Calculated properties

With RPBE//rev-vdW-DF2, we obtain for the reaction Ir(CH2CHCH2)(CO)3* → Ir(CH2CHCH2)(CO)2* + CO* on Ir(111) precovered with 5.6 CO per nm² (1.61 nm² cell) (remark: a bond is so stretched that an adsorbate may be little more than its pieces; a ligand is bound by another atom than usual; an adsorbed state may be short-lived; the barrier may be far too high, as the path may not begin at the reactant's lowest pose) an E_TS − E_IS, with the adsorbed reactant as initial state of 1.12 eV. With RPBE//rev-vdW-DF2, we obtain for CH3OH(a) → CH3O(a) + H(a) on Rh(111) precovered with 1.3 hexafluoroacetylacetonato ligands/nm² (1.57 nm² cell, hfac: hexafluoroacetylacetonate) (remark: the barrier may be too high, as the path starts above the reactants' lowest state) an E_TS − E_IS, with the adsorbed reactant as initial state of 1.34 eV and a reverse E_a relative to isolated adsorbed products of 1.07 eV. With r2SCAN+rVV10//rev-vdW-DF2, we obtain for the reaction Cu(hfac)(cod)* → Cu(hfac)* + cod* on Al-terminated θ-CuAl2(001) precovered with 3.8 CH3 per nm² (1.83 nm² cell, cod: 1,5-cyclooctadiene, hfac: hexafluoroacetylacetonate) (remark: the same calculation in rev-vdW-DF2 missed its lab check on clean surfaces' barriers; the surface itself rearranges; a bond is so stretched that an adsorbate may be little more than its pieces; an adsorbed state may be short-lived; it may split as it lands; the saddle has no imaginary mode on a rigid slab; the search may have missed a lower arrangement of the layer; further bonds break past the saddle) an E_TS − E_IS, with the adsorbed reactant as initial state of 1.09 eV. Calculations on the reaction Hacac* → acac* + H* on Al/Ru-terminated RuAl(110) (Hacac: acetylacetone (enol), acac: acetylacetonate) with r2SCAN+rVV10//rev-vdW-DF2 (remark: the same calculation in rev-vdW-DF2 missed its lab check; the slab's lower magnetic state isn't used) yield an E_TS − E_IS, with the adsorbed reactant as initial state of 0.44 eV and an apparent activation barrier, referenced to the gas-phase reactant of -1.57 eV. With RPBE//rev-vdW-DF2, we obtain for CHCHCCHCHCC(a) → CHCHCCHCH(a) + C2(a) at the Al-terminated NiAl(100) surface an E_TS − E_IS, with the adsorbed reactant as initial state of 1.10 eV. Calculations on the reaction Ru(CH2CHCHCH2)(PhEt)* → Ru(CH2CHCHCH)(PhEt)* + H* on Ru(10-15) precovered with 11.8 H per nm² (1.69 nm² cell, PhEt: ethylbenzene) with optB88-vdW//rev-vdW-DF2 (remark: the same calculation in rev-vdW-DF2 missed its lab check on clean surfaces' barriers; an adsorbate's ring lies on the surface, and has nearly left its metal; the barrier may be too low, as DFT didn't follow the whole path) yield an E_TS − E_IS, with the adsorbed reactant as initial state of 0.72 eV. Calculations on the reaction Co(iPr-dad)2* → Co(CH3CH(CH3)NCHCNCH(CH3)CH3)(iPr-dad)* + H* on Si-terminated CoSi2(111) precovered with 6.1 Co per nm² (1.49 nm² cell, iPr-dad: 1,4-diisopropyl-1,4-diazabutadiene) with RPBE//rev-vdW-DF2 (remark: the reactant is unbound in this method, so this means little) yield an E_TS − E_IS, with the adsorbed reactant as initial state of 0.23 eV. Calculations on the decomposition of surface-bound CH3OH to surface-bound CH2OH and H on Mo(321) with 10.8 coadsorbed F atoms per nm² (supercell area of 1.11 nm²) with rev-vdW-DF2 (remark: this method missed its lab check on clean surfaces' barriers) yield an E_TS − E_IS, with the adsorbed reactant as initial state of 1.09 eV, a reverse E_a relative to isolated adsorbed products of 0.52 eV, an apparent activation barrier, referenced to the gas-phase reactant of 0.45 eV and a transition-state destabilisation relative to the clean surface, both energies referenced to the gas (positive = less stable) of 0.82 eV.